* Cu-Rh-Al compound CuRh2Al4 in Cmmm: DFT-r2SCAN mean atomic volume 14.5 Å³ per atom
* ZrPd2O6 in P-31m: DFT-r2SCAN calculated minimum direct energy gap 1.531 eV
* La-Y-Cu compound LaY2Cu in P4/mmm: SevenNet-0 (machine-learned potential) G_VRH 10.73 GPa, Hill-averaged Young's modulus 29.92 GPa, c11 70.51 GPa, c12 35.20 GPa, c13 38.17 GPa, c33 60.34 GPa
* zirconium nitride (Zr2N) in P-3m1: PET-OMat-S (machine-learned potential) (remark: without LO-TO splitting) top zone-centre optical mode 472 cm^-1
* La4Se3SCl4 in Pm: DFT-HSE06 calculated band gap 2.21 eV
* cadmium mercury zinc telluride (CdHg2ZnTe4) in Amm2: HISS CBM effective mass 0.07 m_e
* SrAg2Te2 in P-3m1: DFT (LDA) (remark: doubtful) relative permittivity εr (electronic contribution, averaged over directions) 10.19, long-wavelength index of refraction (isotropic average) 3.193
* cadmium nickel oxide (Cd5NiO6) in C2/m: AM05 electronic DOS in a window of about ±0.4 eV centered on the Fermi energy 0.412 states/eV per atom, spin polarization near the Fermi level -37.83 %, largest on-site spin moment 1.525 μ_B